First-principles data

amorphous InGaZnO₄, O atom (bonded to 2 In and 2 Ga; 3.19 Å from the defect) at interstitial H (charge +1; as a hydroxyl; nearest metals In at 2.3 Å, Ga at 2.4 Å, In at 2.5 Å, Ga at 2.6 Å and Ga at 2.9 Å)
functional: DFT (r2SCAN)
remark: not checked against measurements; a learned potential made the glass; without the cell's charged background, about 0.2 eV higher per unit of positive charge; with the core hole its sign may differ
initial-state O 1s core-level shift (CLS) from the mean O binding energy in the defect-free film: 0.30 eV
O 1s binding energy shift in the initial-state approximation, relative to the same atom without the defect: 0.11 eV